Computed values

Calculations on the Se vacancy (VSe) in monoclinic YCuSe2 (space group No. 10) (Wyck. 2n, x/a = 0.26, y/b = 0.5, z/c = 0.17) with r²SCAN with HSE06 band edges yield a 0–0 transition energy for hole capture starting from charge state +1 of 0.90 eV, a relaxation energy for hole capture in charge state +1 of 0.40 eV, a mean energy of the phonons coupled to hole capture by a centre of charge +1 of 17 meV, a Huang–Rhys factor (lower bound) for hole capture in the +1 charge state of 23.2, a classical barrier for nonradiative hole capture in charge state +1 of 0.16 eV and an emission peak energy for radiative hole capture in charge state +1 of 0.50 eV.
Calculations on the (0 1 0) surface of orthorhombic Sr3VO6 (space group No. 36) (outermost layer 2 O, subsurface O, V and 3 Sr and, on the other side, outermost layer 2 O, subsurface O, V and 2 Sr) with DFT (r2SCAN) yield an average surface formation energy of 0.83 J/m², an energy of the lowest unoccupied surface state below the CBM of 0.25 eV and an azimuthally averaged mean surface stress (tensile > 0) of -0.5 N/m.
Calculations on a Mn-for-W substitution (MnW) in trigonal TmAcWO6 (space group No. 149) with r²SCAN with HSE06 band edges yield a no. of unpaired e⁻ (charge +1) of 4 and a no. of unpaired e⁻ (charge -2) of 3.
Calculations on the (0 0 1) surface of orthorhombic LiIrB (space group No. 70) (outermost layer a half-occupied layer of Li, subsurface Ir) with DFT (r2SCAN) yield an average surface stress (f_xx + f_yy)/2 (positive in tension) of 1.1 N/m.
With DFT (r2SCAN), we obtain for the (1 0 1) surface of tetragonal Co4Ga (space group No. 87) (outermost layer a half-occupied layer of Ga, subsurface Co) a surface energy of 2.29 J/m².
With r²SCAN with HSE06 band edges, we obtain for a C-for-Si substitution (CSi) in beta-Si3N4 (at the allowed chemical potentials that minimize its formation energy) a formation energy (charge +1, Fermi level at VBM) of 3.94 eV, a formation energy (charge 0, Fermi level at VBM) of 4.34 eV, a formation energy (charge -1, Fermi level at VBM) of 8.56 eV and a formation energy (charge -2, Fermi level at VBM) of 12.93 eV.
With hybrid DFT (HSE06), we obtain for H(i) migration in MoS2 (bulk 2H, charge state -1) (remark: this method missed its lab check) an E_m in the (0 0 1) plane of 0.47 eV.
Calculations on the (0001) surface of hexagonal MoAl5 (space group No. 182) (outermost layer MoAl2, subsurface 3 Al and, on the other side, outermost layer 3 Al, subsurface MoAl2) with DFT (r2SCAN) yield an average surface formation energy of 1.68 J/m² and an azimuthally averaged mean surface stress (tensile > 0) of 3.5 N/m.
With r²SCAN+rVV10 with HSE06 band edges, we obtain for a F-for-Se substitution (FSe) in monoclinic CdZnSe2 (space group No. 8) (on the 2a site, fractional coordinates 0.44, 0, 0.79) a 300 K emission peak width (FWHM) for capture of a VBM hole by the -1 charge state of 0.43 eV.
Calculations on a randomly substituted solid solution of Hf0.1Ti0.9S3 (space group No. 11) with hybrid DFT (HSE06) yield a separation between the VBM and the conduction-band edge close to wave vector (0.2, 0, −0.05) of 1.39 eV, an E_c(k) − E_VBM at zone-boundary k = (0.5, 0, −0.5) of 1.47 eV and an E_c(k) − E_VBM at zone-boundary k = (0.5, 0, 0) of 1.57 eV.
Calculations on the (0 0 1) surface of chiolite (Na5Al3F14) (outermost layer a half-occupied layer of Na, subsurface F, from the bulk band edges) with DFT (r2SCAN) yield an ionization potential of 6.52 eV.
Calculations on the (2 2 1) surface of cuprite-type Ag2O (outermost layer a half-occupied layer of Ag, subsurface O) with DFT (r2SCAN) yield a work function of 5.08 eV.